formula, case, functional, remark, result
film of Ir (110) [Fm-3m] on La2TiO5 (001) [Pnma], -, r²SCAN+rVV10 with HSE06 band edges, this method failed a lab check: a barrier's change between two metals on one substrate, n-type Schottky barrier height 1.94 eV; p-type Schottky barrier height 3.16 eV
I4/mcm Ta5Si3(110) on R-3m Ba2NF(0001), -, r²SCAN+rVV10, this method failed a lab check: work of separation, W_sep 1.41 J m⁻²
BaTiO3 (11-20) [R3m] deposited on Cu2SiSe3 (010) [Cc], -, r²SCAN+rVV10 with HSE06 band edges, -, band offset VBM(film) − VBM(substrate) -2.97 eV; band offset CBM(film) − CBM(substrate) -0.72 eV
"a-Al2O3 covered by crystalline ScTiN2, with 2 interfacial O atoms per nm²", -, r2SCAN, a learned potential made the glass; this method failed its lab check, effective metal work function 4.113 eV
MnPt (110) [P4/mmm] with a CuSe2 (010) [Pnnm] overlayer, -, r²SCAN+rVV10, -, W_sep 2.02 J m⁻²; shortest distance across the interface 2.45 Å; ΔΦ (film relative to the substrate) 0.58 eV
monolayer SnS stacked on monolayer BiI3, -, r²SCAN+rVV10 with HSE06 band edges, this method failed a lab check: barrier for holes, band offset VBM(bottom layer) − VBM(top layer) -1.671 eV
ZrBi on ZnO(000-1), -, r2SCAN, -, interface energy -2.94 J m⁻²
NbSe2/HfS2 monolayer contact, -, r²SCAN+rVV10 with HSE06 band edges, "this method failed a lab check: a barrier's change between two contacts, against spectra", n-type Schottky barrier height 0.843 eV; p-type Schottky barrier height 1.21 eV
"Cl as an interstitial at the interface of NiSi2(111) on Si(111), type B", 1.95×10¹⁴ per cm², r2SCAN, another sort of site lies lower; an idealized interface; this method failed its lab check, segregation energy relative to bulk silicon -0.93 eV; segregation energy from bulk NiSi2 -3.71 eV; energy to move the dopant from the silicon interior to the NiSi2 interior 2.78 eV; change in electron barrier height upon doping -0.53 eV
In(101) on N-ended Ta2N(0001) (ε-Fe2N structure), -, r²SCAN+rVV10, -, W_sep 1.18 J m⁻²; Wad (capped at 2γ_metal) 1.03 J m⁻²; Young contact angle θY 0 °; equilibrium interface separation deq 2.10 Å
Al3Ni on amorphous ZrO2, -, r²SCAN with HSE06 band edges, a learned potential made the glass; doubtful, p-type Schottky barrier height 4.254 eV
InP (100)–LaPt2 interface, -, r²SCAN with HSE06 band edges, this method failed its lab check, n-type Schottky barrier height 0.14 eV; p-type Schottky barrier height 1.19 eV